Calculated properties

Sc₂SiTe (space group I4₁/amd, No. 141), temperature: 300 by r2SCAN meta-GGA → fractional four-phonon contribution to the inverse lifetime of heat-carrying phonons at room temperature from Boltzmann transport theory at the r2SCAN level 7.0 %, Λ at κ_cum/κL = 0.5 (r2SCAN phonon BTE, 300 K) 45.6 nm, lattice thermal conductivity enhancement on isotopic purification at room temperature (r2SCAN) 2.7 %
Bi₁₀Te₃ (space group R3̄m, No. 166) by r2SCAN+D4 → fractional four-phonon contribution to the inverse lifetime of heat-carrying phonons at room temperature from Boltzmann transport theory at the r2SCAN level 27.1 %, Λ at κ_cum/κL = 0.5 (r2SCAN phonon BTE, 300 K) 17.2 nm
Ag₂HgSnTe₄ (space group I4̄, No. 82), temperature: 300 by r2SCAN+rVV10 → fractional four-phonon contribution to the inverse lifetime of heat-carrying phonons at room temperature from Boltzmann transport theory at the r2SCAN level 37.9 %, Λ at κ_cum/κL = 0.5 (r2SCAN phonon BTE, 300 K) 15.9 nm
Na₅UO₅ (space group C2/m, No. 12), temperature: 300 by r2SCAN meta-GGA → fractional four-phonon contribution to the inverse lifetime of heat-carrying phonons at room temperature from Boltzmann transport theory at the r2SCAN level 6.1 %, Λ at κ_cum/κL = 0.5 (r2SCAN phonon BTE, 300 K) 25.4 nm
orthorhombic CrVO₄, temperature: 300 by r2SCAN meta-GGA → fractional four-phonon contribution to the inverse lifetime of heat-carrying phonons at room temperature from Boltzmann transport theory at the r2SCAN level 3.2 %, Λ at κ_cum/κL = 0.5 (r2SCAN phonon BTE, 300 K) 76.4 nm
Ti₅Al₂CN₂ (space group R3m, No. 160), temperature: 300, grain: 20 by r2SCAN meta-GGA → fractional four-phonon contribution to the inverse lifetime of heat-carrying phonons at room temperature from Boltzmann transport theory at the r2SCAN level 8.8 %, Λ at κ_cum/κL = 0.5 (r2SCAN phonon BTE, 300 K) 44.5 nm
Ti₈Al₄C₃O (space group P6₃/mmc, No. 194), temperature: 300, grain: 20 by r2SCAN meta-GGA → fractional four-phonon contribution to the inverse lifetime of heat-carrying phonons at room temperature from Boltzmann transport theory at the r2SCAN level 8.1 %, Λ at κ_cum/κL = 0.5 (r2SCAN phonon BTE, 300 K) 57.4 nm
Y₂SiTe (space group R3̄m, No. 166), temperature: 300, grain: 1 by r2SCAN+rVV10 → fractional four-phonon contribution to the inverse lifetime of heat-carrying phonons at room temperature from Boltzmann transport theory at the r2SCAN level 12.9 %, Λ at κ_cum/κL = 0.5 (r2SCAN phonon BTE, 300 K) 45.7 nm
Ag2NiF6 (space group P21/c), temperature: 300 by r2SCAN meta-GGA → fractional four-phonon contribution to the inverse lifetime of heat-carrying phonons at room temperature from Boltzmann transport theory at the r2SCAN level 14.1 %, Λ at κ_cum/κL = 0.5 (r2SCAN phonon BTE, 300 K) 6.4 nm
V₂SiO₅ (space group P1̄, No. 2), temperature: 300 by r2SCAN meta-GGA → fractional four-phonon contribution to the inverse lifetime of heat-carrying phonons at room temperature from Boltzmann transport theory at the r2SCAN level 2.4 %, Λ at κ_cum/κL = 0.5 (r2SCAN phonon BTE, 300 K) 76.5 nm
LiAg₃O₄ (space group P1̄, No. 2), temperature: 300 by r2SCAN meta-GGA → fractional four-phonon contribution to the inverse lifetime of heat-carrying phonons at room temperature from Boltzmann transport theory at the r2SCAN level 8.4 %, Λ at κ_cum/κL = 0.5 (r2SCAN phonon BTE, 300 K) 18.4 nm
La₂WN₃ (space group C2/c, No. 15), temperature: 300 by r2SCAN meta-GGA → fractional four-phonon contribution to the inverse lifetime of heat-carrying phonons at room temperature from Boltzmann transport theory at the r2SCAN level 2.6 %, Λ at κ_cum/κL = 0.5 (r2SCAN phonon BTE, 300 K) 68.4 nm
LTT La₂CoO₄, temperature: 300, grain: 50 by r2SCAN meta-GGA → fractional four-phonon contribution to the inverse lifetime of heat-carrying phonons at room temperature from Boltzmann transport theory at the r2SCAN level 8.8 %, Λ at κ_cum/κL = 0.5 (r2SCAN phonon BTE, 300 K) 7.6 nm, fraction of bulk lattice thermal conductivity retained at a grain size of 50 nm at room temperature (r2SCAN) 81.5 %
NdGaTe₂ (space group R3̄m, No. 166), temperature: 300 by r2SCAN+rVV10 → fractional four-phonon contribution to the inverse lifetime of heat-carrying phonons at room temperature from Boltzmann transport theory at the r2SCAN level 21.0 %, Λ at κ_cum/κL = 0.5 (r2SCAN phonon BTE, 300 K) 11.4 nm
Mn2CrSbO6 (space group R3), temperature: 300 by r2SCAN meta-GGA → fractional four-phonon contribution to the inverse lifetime of heat-carrying phonons at room temperature from Boltzmann transport theory at the r2SCAN level 8.3 %, Λ at κ_cum/κL = 0.5 (r2SCAN phonon BTE, 300 K) 65.9 nm
FeCrTeO₆ (space group P4̄2₁m, No. 113), temperature: 300 by r2SCAN meta-GGA → fractional four-phonon contribution to the inverse lifetime of heat-carrying phonons at room temperature from Boltzmann transport theory at the r2SCAN level 2.7 %, Λ at κ_cum/κL = 0.5 (r2SCAN phonon BTE, 300 K) 96.9 nm
Si₂BP (space group R3m, No. 160), temperature: 300, grain: 20 by r2SCAN meta-GGA → fractional four-phonon contribution to the inverse lifetime of heat-carrying phonons at room temperature from Boltzmann transport theory at the r2SCAN level 4.7 %, Λ at κ_cum/κL = 0.5 (r2SCAN phonon BTE, 300 K) 119.6 nm
Ge3Te4 (space group R-3m), temperature: 300 by r2SCAN+rVV10 → fractional four-phonon contribution to the inverse lifetime of heat-carrying phonons at room temperature from Boltzmann transport theory at the r2SCAN level 9.8 %, Λ at κ_cum/κL = 0.5 (r2SCAN phonon BTE, 300 K) 9.4 nm
MgPdTe (space group F4̄3m, No. 216), temperature: 300 by r2SCAN meta-GGA → fractional four-phonon contribution to the inverse lifetime of heat-carrying phonons at room temperature from Boltzmann transport theory at the r2SCAN level 14.3 %, Λ at κ_cum/κL = 0.5 (r2SCAN phonon BTE, 300 K) 31.8 nm
Mg₅VO₆ (space group C2/m, No. 12), temperature: 300 by r2SCAN meta-GGA → fractional four-phonon contribution to the inverse lifetime of heat-carrying phonons at room temperature from Boltzmann transport theory at the r2SCAN level 6.6 %, Λ at κ_cum/κL = 0.5 (r2SCAN phonon BTE, 300 K) 55.8 nm
BiRhTe (space group Pca2₁, No. 29), temperature: 300 by r2SCAN+rVV10 → fractional four-phonon contribution to the inverse lifetime of heat-carrying phonons at room temperature from Boltzmann transport theory at the r2SCAN level 3.1 %, Λ at κ_cum/κL = 0.5 (r2SCAN phonon BTE, 300 K) 124.1 nm
stannite Cu₂ZnGeTe₄, temperature: 300 by r2SCAN meta-GGA → fractional four-phonon contribution to the inverse lifetime of heat-carrying phonons at room temperature from Boltzmann transport theory at the r2SCAN level 16.6 %, Λ at κ_cum/κL = 0.5 (r2SCAN phonon BTE, 300 K) 156.5 nm
Cu₃GaTe₄ (space group I4̄2m, No. 121), temperature: 300 by r2SCAN+rVV10 → fractional four-phonon contribution to the inverse lifetime of heat-carrying phonons at room temperature from Boltzmann transport theory at the r2SCAN level 19.8 %, Λ at κ_cum/κL = 0.5 (r2SCAN phonon BTE, 300 K) 163.2 nm
ScIn₃S₆ (space group I4₁/amd, No. 141), temperature: 300 by r2SCAN meta-GGA → fractional four-phonon contribution to the inverse lifetime of heat-carrying phonons at room temperature from Boltzmann transport theory at the r2SCAN level 7.5 %, Λ at κ_cum/κL = 0.5 (r2SCAN phonon BTE, 300 K) 71.8 nm
Gd2W3O12 (space group C2/c), temperature: 300 by r2SCAN meta-GGA → fractional four-phonon contribution to the inverse lifetime of heat-carrying phonons at room temperature from Boltzmann transport theory at the r2SCAN level 6.9 %, Λ at κ_cum/κL = 0.5 (r2SCAN phonon BTE, 300 K) 22.0 nm
W5N6 (space group P63/mcm), temperature: 300, grain: 20 by r2SCAN meta-GGA → fractional four-phonon contribution to the inverse lifetime of heat-carrying phonons at room temperature from Boltzmann transport theory at the r2SCAN level 3.5 %, Λ at κ_cum/κL = 0.5 (r2SCAN phonon BTE, 300 K) 23.2 nm
Mg₃MnTe₄ (space group P4̄3m, No. 215), temperature: 300, grain: 50 by r2SCAN meta-GGA → fractional four-phonon contribution to the inverse lifetime of heat-carrying phonons at room temperature from Boltzmann transport theory at the r2SCAN level 21.3 %, Λ at κ_cum/κL = 0.5 (r2SCAN phonon BTE, 300 K) 223.0 nm, fraction of bulk lattice thermal conductivity retained at a grain size of 50 nm at room temperature (r2SCAN) 29.3 %
LuAl3C3 (space group Pbca), temperature: 300 by r2SCAN meta-GGA → fractional four-phonon contribution to the inverse lifetime of heat-carrying phonons at room temperature from Boltzmann transport theory at the r2SCAN level 18.5 %, Λ at κ_cum/κL = 0.5 (r2SCAN phonon BTE, 300 K) 11.5 nm
GdMgGaO₄ (space group Pnma, No. 62), temperature: 300 by r2SCAN meta-GGA → fractional four-phonon contribution to the inverse lifetime of heat-carrying phonons at room temperature from Boltzmann transport theory at the r2SCAN level 7.2 %, Λ at κ_cum/κL = 0.5 (r2SCAN phonon BTE, 300 K) 15.0 nm
CaB₂C₆ (space group P6/mmm, No. 191), temperature: 300 by r2SCAN+rVV10 → fractional four-phonon contribution to the inverse lifetime of heat-carrying phonons at room temperature from Boltzmann transport theory at the r2SCAN level 5.0 %, Λ at κ_cum/κL = 0.5 (r2SCAN phonon BTE, 300 K) 49.8 nm
FeIrO₄ (space group P2/c, No. 13), temperature: 300 by r2SCAN meta-GGA → fractional four-phonon contribution to the inverse lifetime of heat-carrying phonons at room temperature from Boltzmann transport theory at the r2SCAN level 2.7 %, Λ at κ_cum/κL = 0.5 (r2SCAN phonon BTE, 300 K) 56.0 nm
double perovskite Y₂NiMnO₆, temperature: 300 by r2SCAN meta-GGA → fractional four-phonon contribution to the inverse lifetime of heat-carrying phonons at room temperature from Boltzmann transport theory at the r2SCAN level 4.9 %, Λ at κ_cum/κL = 0.5 (r2SCAN phonon BTE, 300 K) 53.8 nm